## surface reaction CF(a) → C(a) + F(a) on the Ru(0001) facet
r2SCAN+rVV10//rev-vdW-DF2 results
remark: the same calculation in rev-vdW-DF2 missed its lab check
activation barrier from the adsorbed reactant: 0.96 eV

## decomposition of surface-bound SiH3 to surface-bound SiH2 and hydrogen adatom on Mo(321)
optB88-vdW//rev-vdW-DF2 results
remark: the same calculation in rev-vdW-DF2 missed its lab check
activation barrier from the adsorbed reactant: 0.11 eV

## elementary step *CH4 → *CH3 + *H on the Ni/Si-terminated (010) facet of NiSi in the cell setting with b < a < c
rev-vdW-DF2 results
remark: this method missed its lab check
activation barrier from the adsorbed reactant: 1.24 eV
energy of the transition state relative to the gas-phase reactant: 1.12 eV

## dissociation of adsorbed MoO2(NH2)Br2 into adsorbed MoO2(NH2)Br and Br on Mo/N-terminated β-Mo2N(001)
r2SCAN+rVV10//rev-vdW-DF2 results
remark: the same calculation in rev-vdW-DF2 missed its lab check
activation barrier from the adsorbed reactant: 0.12 eV

## CH3NH* dissociation to CH3N* + H* over the hexagonal MoSi2(10-11) surface with Si termination
r2SCAN+rVV10//rev-vdW-DF2 results
remark: the same calculation in rev-vdW-DF2 missed its lab check
activation barrier from the adsorbed reactant: 1.37 eV

## the reaction CH3Cl* → CH3* + Cl* on Rh(111)
rev-vdW-DF2 results
remark: this method missed its lab check
activation barrier from the adsorbed reactant: 0.80 eV
energy of the transition state relative to the gas-phase reactant: 0.20 eV

## cleavage of chain-like *C6 into *CCCC and *C2 on the Si-terminated (110) facet of Mo3Si, chain-C6: a chain of bare carbon atoms
rev-vdW-DF2 results
remark: this method missed its lab check
activation barrier from the adsorbed reactant: 1.14 eV

## the reaction CCHCHCCHC* → CCHCHC* + CHC* on Co(0001)
optB88-vdW//rev-vdW-DF2 results
remark: the same calculation in rev-vdW-DF2 missed its lab check; the saddle has no imaginary mode on a rigid slab; the barrier may be too low, as DFT didn't follow the whole path
activation barrier from the adsorbed reactant: 1.01 eV

## the reaction Al(CH3CH(CH2)CH3)2I* → Al(CH3CH(CH2)CH3)2* + I* on Al/Sc-terminated Al3Sc(111)
rev-vdW-DF2 results
remark: this method missed its lab check; an adsorbate has partly split
activation barrier from the adsorbed reactant: 0.02 eV

## the reaction SiHF3* → SiF3* + H* on Si-terminated NiSi2(111)
optB88-vdW//rev-vdW-DF2 results
remark: the same calculation in rev-vdW-DF2 missed its lab check
activation barrier from the adsorbed reactant: 0.67 eV
energy of the transition state relative to the gas-phase reactant: 0.40 eV

## the reaction CN* → C* + N* on N-terminated ε-TaN(10-11)
rev-vdW-DF2 results
remark: this method missed its lab check
activation barrier from the adsorbed reactant: 2.24 eV

## dissociation of adsorbed TiNF into adsorbed TiF and adsorbed N on the N/Ti-terminated (100) surface of TiN
rev-vdW-DF2 results
remark: this method missed its lab check
activation barrier from the adsorbed reactant: 3.02 eV